compound & system & theory & remark & initial-state O 1s binding-energy shift (relative to its element's mean in the defect-free film) [eV] & initial-state O 1s binding-energy shift (relative to the same atom without the defect) [eV] \\
\hline
InGaZnO4 quenched into the amorphous state at 3 K ps⁻¹ & O atom (bonded to 1 In, 1 Ga and 1 Zn; to 2 In and 1 Ga without the defect; 3.49 Å from the defect) at interstitial H (charge +1; as a hydroxyl; nearest metals Zn at 2.5 Å, In at 2.6 Å, Ga at 2.9 Å, Zn at 2.9 Å and Zn at 3.1 Å) & r²SCAN & not checked against measurements; a learned potential made the glass; includes a lasting rearrangement of the glass; without the cell's charged background, about 0.2 eV higher per unit of positive charge; with the core hole its sign may differ & -0.33 & -0.21 \\